DFT results

Q: What does DD-PBE0 on HSE06 geometries give for F_O-Si_Hf in monoclinic HfO₂ (P2₁/c) (charge 0, spin 1/2, on the O site with 3 Hf at a mean 2.08 Å, about C1 symmetry, nucleus: O with 3 Hf at 2.08 to 2.18 Å, 2.44 Å from the atom with the most spin)?
A: The ¹⁷O hyperfine coupling (Axx + Ayy + Azz)/3 is -63.4 MHz, the anisotropic part b of the ¹⁷O hyperfine interaction (A∥ = a_iso + 2b) is -6.80 MHz, the ¹⁷O quadrupolar coupling constant CQ is 0.55 MHz and the atomic spin population (Voronoi partitioning) is 0.061 electrons.